| Formula | Case | Method | Length of the new Sn-Si bond in the product (shorter of two) [Å] | Length of the new Sn-Si bond in the product (longer of two) [Å] |
|---|---|---|---|---|
| (001)-oriented Si with an otherwise H-saturated 2×1 surface reconstruction | reaction SnCl2(g) → SnCl2* (addition to dangling bonds; the Sn atom bridges the two sites) at the two atoms of one dimer (bare Si and bare Si), 2.36 nm² cell | r2SCAN+rVV10 | 2.59 | 2.59 |